An ordered monolayer of the carboxylic acid C12H24O2 (R-COOH → RCOO* + H*, R = undecyl, H* on a surface anion) on bare m-HfO2(-111) surface (packing density 2.29 molecules/nm², 1 per supercell) was studied in rev-vdW-DF2, where its number of gauche torsions along the tails, Ng equals 0 per cell, its ⟨N_bonds⟩ (molecule–surface) equals 2 per molecule and its average distance from the adsorbate's O to the surface Hf atoms it is bonded to equals 2.20 Å. Within rev-vdW-DF2, an ordered monolayer of the thiol C10H5F17S (R-SH → RS* + H*, R = 1H,1H,2H,2H-perfluorodecyl, H* on a surface anion) on bare α-Al2O3(0001) (2.56 molecules per nm², 1 per cell) is found to have a number of gauche torsions along the tails, Ng of 1 per cell, a ⟨N_bonds⟩ (molecule–surface) of 2 per molecule, a F(molecule)–Al(surface) bond length of 2.04 Å and a S(molecule)–Al(surface) bond length of 2.23 Å.